Calculated properties

Within r2SCAN, Ac2H2SeS [P-3m1] is found to have a Vzz(Se) of 2.09 ×10²¹ V/m², an EFG asymmetry parameter η at the Se site of 0.00, a Vzz(S) of 0.31 ×10²¹ V/m², an EFG asymmetry parameter η at the S site of 0.00, a magnitude of e²qQ/h at the S site of 0.521 MHz and a highest zero-field quadrupole resonance frequency of the S nuclei of 0.261 MHz.